## Rb₂SeI₂Cl₄ (space group I4/m, tetragonal)
r2SCAN with spin–orbit coupling results
valence spin splitting: 0.00 meV
valence spin splitting coefficient α: 0.00 eV Å
conduction spin splitting: 0.00 meV
conduction spin splitting coefficient α: 0.00 eV Å

## CsMgH3 (space group Pmmn)
r2SCAN with spin–orbit coupling results
valence spin splitting: 0.00 meV
valence spin splitting coefficient α: 0.00 eV Å
conduction spin splitting: 0.00 meV
conduction spin splitting coefficient α: 0.00 eV Å

## In3AsSe6 (space group P-1)
r2SCAN with spin–orbit coupling results
valence spin splitting: 0.00 meV
valence spin splitting coefficient α: 0.00 eV Å
conduction spin splitting: 0.00 meV
conduction spin splitting coefficient α: 0.00 eV Å

## In₂BP₃O₁₂ (space group P6₃/m, hexagonal)
r2SCAN with spin–orbit coupling results
valence spin splitting: 0.00 meV
valence spin splitting coefficient α: 0.00 eV Å
conduction spin splitting: 0.00 meV
conduction spin splitting coefficient α: 0.00 eV Å

## ordered Hg₀.₂Cd₀.₈F₂ (space group R-3m, rhombohedral)
r2SCAN with spin–orbit coupling results
valence spin splitting: 0.00 meV
valence spin splitting coefficient α: 0.00 eV Å
conduction spin splitting: 0.00 meV
conduction spin splitting coefficient α: 0.00 eV Å

## cubic double perovskite Sr₂CaWO₆
r2SCAN with spin–orbit coupling results
valence spin splitting: 0.00 meV
valence spin splitting coefficient α: 0.00 eV Å
conduction spin splitting: 0.00 meV
conduction spin splitting coefficient α: 0.00 eV Å

## C15H20Cl2N2Ru (space group P-1)
r2SCAN with spin–orbit coupling results
valence spin splitting: 0.00 meV
valence spin splitting coefficient α: 0.00 eV Å
conduction spin splitting: 0.00 meV
conduction spin splitting coefficient α: 0.00 eV Å

## BaCaMgTe3 (space group Cmcm)
r2SCAN with spin–orbit coupling results
valence spin splitting: 0.00 meV
valence spin splitting coefficient α: 0.00 eV Å
conduction spin splitting: 0.00 meV
conduction spin splitting coefficient α: 0.00 eV Å

## LaAuSnTe₃ (space group P2₁/m, monoclinic)
r2SCAN with spin–orbit coupling results
valence spin splitting: 0.00 meV
valence spin splitting coefficient α: 0.00 eV Å
conduction spin splitting: 0.00 meV
conduction spin splitting coefficient α: 0.00 eV Å

## YCl₂F (space group Immm, orthorhombic)
r2SCAN with spin–orbit coupling results
valence spin splitting: 0.00 meV
valence spin splitting coefficient α: 0.00 eV Å
conduction spin splitting: 0.00 meV
conduction spin splitting coefficient α: 0.00 eV Å

## In₃Ga₂F₉ (space group R-3c, rhombohedral)
r2SCAN with spin–orbit coupling results
valence spin splitting: 0.00 meV
valence spin splitting coefficient α: 0.00 eV Å
conduction spin splitting: 0.00 meV
conduction spin splitting coefficient α: 0.00 eV Å

## rippite (KNbSi₂O₇)
r2SCAN with spin–orbit coupling results
valence spin splitting: 0.00 meV
conduction spin splitting: 0.00 meV

## C₁₀H₈F₃NO (space group P-1, triclinic)
r2SCAN with spin–orbit coupling results
valence spin splitting: 0.00 meV
valence spin splitting coefficient α: 0.00 eV Å
conduction spin splitting: 0.00 meV
conduction spin splitting coefficient α: 0.00 eV Å

## MgTiRhIn (space group F-43m, cubic)
r2SCAN with spin–orbit coupling results
valence spin splitting: 0.00 meV
valence spin splitting coefficient α: 0.05 eV Å
conduction spin splitting: 0.00 meV
conduction spin splitting coefficient α: 0.09 eV Å

## Cs₃TlW₂S₈ (space group P-3m1, trigonal)
r2SCAN with spin–orbit coupling results
valence spin splitting: 0.00 meV
valence spin splitting coefficient α: 0.00 eV Å
conduction spin splitting: 0.00 meV
conduction spin splitting coefficient α: 0.00 eV Å

## LiAg₂VSe₄ (space group I-42m, tetragonal)
r2SCAN with spin–orbit coupling results
valence spin splitting: 35 meV
valence spin splitting coefficient α: 0.41 eV Å
conduction spin splitting: 0.00 meV

## K₃BeF₅ (space group I4/mcm, tetragonal)
r2SCAN with spin–orbit coupling results
valence spin splitting: 0.00 meV
valence spin splitting coefficient α: 0.00 eV Å
conduction spin splitting: 0.00 meV
conduction spin splitting coefficient α: 0.00 eV Å

## Li2ZrCl6 (space group P-31c)
r2SCAN with spin–orbit coupling results
valence spin splitting: 0.00 meV
valence spin splitting coefficient α: 0.00 eV Å
conduction spin splitting: 0.00 meV
conduction spin splitting coefficient α: 0.00 eV Å

## orthorhombic I (space group Cmce, orthorhombic)
r2SCAN with spin–orbit coupling results
valence spin splitting: 0.00 meV
valence spin splitting coefficient α: 0.00 eV Å
conduction spin splitting: 0.00 meV
conduction spin splitting coefficient α: 0.00 eV Å

## Rb₂CuCl₅ (space group I4mm, tetragonal)
r2SCAN with spin–orbit coupling results
valence spin splitting: 4 meV
valence spin splitting coefficient α: 0.05 eV Å
conduction spin splitting: 2 meV

## Cs₂BaHgF₆ (space group Fm-3m, cubic)
r2SCAN with spin–orbit coupling results
valence spin splitting: 0.00 meV
valence spin splitting coefficient α: 0.00 eV Å
conduction spin splitting: 0.00 meV
conduction spin splitting coefficient α: 0.00 eV Å

## C20H12F6O4 (space group P-1)
r2SCAN with spin–orbit coupling results
valence spin splitting: 0.00 meV
valence spin splitting coefficient α: 0.00 eV Å
conduction spin splitting: 0.00 meV
conduction spin splitting coefficient α: 0.00 eV Å

## C3H4N9O3Rb (space group P-1)
r2SCAN with spin–orbit coupling results
valence spin splitting: 0.00 meV
valence spin splitting coefficient α: 0.00 eV Å
conduction spin splitting: 0.00 meV
conduction spin splitting coefficient α: 0.00 eV Å

## C₁₄H₈AgN₅ (space group C2/c, monoclinic)
r2SCAN with spin–orbit coupling results
valence spin splitting: 0.00 meV
valence spin splitting coefficient α: 0.00 eV Å
conduction spin splitting: 0.00 meV
conduction spin splitting coefficient α: 0.00 eV Å

## C₂₆H₃₂N₂O₂ (space group P1, triclinic)
r2SCAN with spin–orbit coupling results
valence spin splitting: 0.00 meV
conduction spin splitting: 0.00 meV

## K₃AuSe₁₃ (space group P2/c, monoclinic)
r2SCAN with spin–orbit coupling results
valence spin splitting: 0.00 meV
valence spin splitting coefficient α: 0.00 eV Å
conduction spin splitting: 0.00 meV
conduction spin splitting coefficient α: 0.00 eV Å

## SrSeO₃ (space group P1, triclinic)
r2SCAN with spin–orbit coupling results
valence spin splitting: 3 meV
conduction spin splitting: 0.00 meV

## Sr₃AsN (space group C2/m, monoclinic)
r2SCAN with spin–orbit coupling results
valence spin splitting: 0.00 meV
valence spin splitting coefficient α: 0.00 eV Å
conduction spin splitting: 0.00 meV
conduction spin splitting coefficient α: 0.00 eV Å

## RbAs₄O₆F (space group P6/mmm, hexagonal)
r2SCAN with spin–orbit coupling results
valence spin splitting: 0.00 meV
valence spin splitting coefficient α: 0.00 eV Å
conduction spin splitting: 0.00 meV
conduction spin splitting coefficient α: 0.00 eV Å

## ordered In₀.₅Al₀.₅N (space group Pna2₁, orthorhombic)
r2SCAN with spin–orbit coupling results
valence spin splitting: 3 meV
valence spin splitting coefficient α: 0.09 eV Å
conduction spin splitting: 0.00 meV

## indium beta-alumina (InAl₁₁O₁₇)
r2SCAN with spin–orbit coupling results
valence spin splitting: 0.00 meV
valence spin splitting coefficient α: 0.00 eV Å
conduction spin splitting: 0.00 meV
conduction spin splitting coefficient α: 0.00 eV Å

## C₄H₄BrN₂NaO₃ (space group C2/c, monoclinic)
r2SCAN with spin–orbit coupling results
valence spin splitting: 0.00 meV
valence spin splitting coefficient α: 0.00 eV Å
conduction spin splitting: 0.00 meV
conduction spin splitting coefficient α: 0.00 eV Å